DFT results

With LDA, we obtain for CaZrO3 (P3m1) (+1% biaxial strain in the (0001) plane) (remark: without LO-TO splitting) a top optical phonon of 632 cm⁻¹.
With PBE, we obtain for SnGeSiN4 (Pm, monoclinic) ((001) in-plane biaxial strain of +2%, no out-of-plane cell relaxation) a mean in-plane stress, positive in tension of 6.818 GPa.
Calculations on TiHfSr2O6 (P4/mmm, tetragonal) (uniaxial [110] strain of +0.5%) with PBEsol yield a volume of 12.9 Å³ per atom.
When CsI (Pm-3m) is measured, the electronic permittivity is 3 (mid-infrared, as embedding medium) and the refractive index is 1.84 (emission peak 420 nm). Calculations on B1 CsI with PBEsol yield a mean electronic relative permittivity of 2.877, a long-wavelength refractive index (mean over directions) of 1.696 and a birefringence (extraordinary less ordinary index) of 0.000.
Calculations on AlScN2 (P-6m2, hexagonal) with PBEsol yield a volume of 11.6 Å³ per atom.
With PBEsol, we obtain for CSi3 (P3m1, trigonal) (uniaxial [0001] strain of +1%) a density of states within about 0.2 eV of the Fermi level of 0.259 states/eV per atom, a mean Fermi velocity of 5.934 10⁵ m/s, an energy relative to the unstrained cell of 1.248 meV/atom and a uniaxial stress, positive in tension of 2.056 GPa.
With PBE0@PBE, we obtain for NaYZr2O6 (Amm2) a calculated band gap of 5.71 eV.
Calculations on WTiCN (R3m, rhombohedral) (at 12 GPa) with MS2 yield a density of states within about 0.2 eV of the Fermi level of 0.311 states/eV per atom and a mean Fermi velocity of 6.777 10⁵ m/s.
Calculations on Na2LaYO4 (C2/m) (-2% uniaxial strain along [100]) with LDA (VWN) yield a hole mass (harmonic mean over directions) of 1.445 m_e.
With RPBE, we obtain for a 2D sheet of Sn3ICl5 a mean electron mass of 0.47 electron masses.
With SevenNet-l3i5 (machine-learned potential), we obtain for InScN2 (C2/m, monoclinic) a lowest optical phonon at the zone centre (negative if imaginary) of 107.5 cm⁻¹.
With PET-MAD-S 1.6 (machine-learned potential), we obtain for Mo2W2ZrHf (Imm2, orthorhombic) ((001) biaxial strain, ε = +0.75%) an energy relative to the unstrained cell of 1.635 meV/atom and a mean in-plane stress, positive in tension of 1.914 GPa.